Calculated properties

Task: estimate the PBEsol on r2SCAN geometries result for the recoil ejection of O from the surface of unterminated wurtzite-phase ZnO(10-10) (recoil of the topmost O atom (3 O-Zn bonds to the surface) at 25° to the outward normal, random open azimuth, 1.34 nm² supercell at 0 K) (remark: not checked against measurements).
Answer: neutral O removal energy at frozen geometry 6.48 eV

Task: estimate the PBEsol on r2SCAN geometries result for the recoil ejection of F from the surface of rearranged form of fluorinated β-Ga2O3(010), with terminal F and bridging F (kicked atom F, the highest in the slab, with 1 F-Ga bond to the surface, launched at 25° to the outward surface normal, azimuth random among open directions, cell area 1.37 nm², 0 K) (remark: not checked against measurements).
Answer: neutral F removal energy at frozen geometry 5.50 eV

Task: estimate the HSE06 on r2SCAN geometries result for the recoil ejection of MgF from the surface of MgO(100), initially bare, with O swapped for 2 F at 5.7 nm⁻² (kick along the outward surface normal applied to MgF as a unit, bridging ligands included, 1 Mg-O, 3 Mg-F and 2 F-Mg surface bonds, Mg 0.16 Å beneath the topmost atom, 1.41 nm² supercell, T = 0 K) (remark: not checked against measurements).
Answer: neutral MgF removal energy at frozen geometry 10.10 eV

Task: estimate the r2SCAN+rVV10 on r2SCAN geometries result for the recoil ejection of HfCl2 from the surface of amorphous HfO2 with 6.7 OH per nm², then modified (added HCl: 5.0 per nm²) (outward normal kick, whole HfCl2 moiety, anchored by 4 Hf-O and 1 Hf-Cl bonds, Hf 1.85 Å below the highest atom, 1.19 nm² cell, 0 K) (remark: not checked against measurements; a learned potential made the glass).
Answer: neutral HfCl2 removal energy at frozen geometry 16.49 eV

Task: estimate the PBEsol on r2SCAN geometries result for the recoil ejection of AlF from the surface of initially clean α-Al2O3(0001) after substitution of O by 2 F (7.3 nm⁻²) (kick along the outward surface normal applied to AlF as a unit, bridging ligands included, 2 Al-O, 3 Al-F and 1 F-Al surface bonds, Al 1.30 Å beneath the topmost atom, 1.37 nm² supercell, T = 0 K) (remark: not checked against measurements).
Answer: neutral AlF removal energy at frozen geometry 12.85 eV

Task: estimate the r2SCAN result for the recoil ejection of GeCl from the surface of HCl-modified Ge(100) (0.8 HCl nm⁻² added to the bare p(2×2) buckled-dimer surface) (outward momentum normal to the surface imparted to the entire GeCl moiety, attached via 3 Ge–Ge bonds with its Ge lying 2.04 Å beneath the topmost atom, 1.28 nm² simulation cell, 0 K) (remark: this method missed its lab check on differences between elements' cohesive energies).
Answer: neutral GeCl removal energy at frozen geometry 4.86 eV

Task: estimate the PBEsol on r2SCAN geometries result for the recoil ejection of O from the surface of initially bare TiN(100), then modified (N replaced by 2 O: 2.8 per nm²) (kick along the outward normal to the O atom, which has 1 O-Ti bond to the surface and is outermost, 0.71 nm² cell at 0 K) (remark: not checked against measurements).
Answer: neutral O removal energy at frozen geometry 8.03 eV

Q: What does r2SCAN give for the recoil ejection of Br from the surface of initially clean asymmetric-dimer Si(100)-p(2×2) with Br added to a coverage of 5.1 × 10¹⁴ atoms/cm² (bromine at the very top of the slab, attached through 1 Br–Si bond, recoiling perpendicularly outward, 0 K, 1.18 nm² cell) (remark: this method missed its lab check on differences between elements' cohesive energies)?
A: The neutral Br removal energy at frozen geometry is 3.56 eV.